Computed values

crystal	case	theory	remark	out-of-plane IR intensity per cell [km/mol]
α-cristobalite SiO2(101) surface with 4.9 single silanol groups per nm²	band of the torsion of OH bonded to Si (one mode per cell) at the reacting site before the step Hf-O-H* + SiCl4 → Hf-O-SiCl3* + HCl (earlier: HfCl4 binds at O-H and loses Cl as HCl, then H2O replaces the grafted group's Cl with OH, releasing HCl (three times)), 1.6 nm² per periodic cell	rev-vdW-DF2	not checked against measurements	25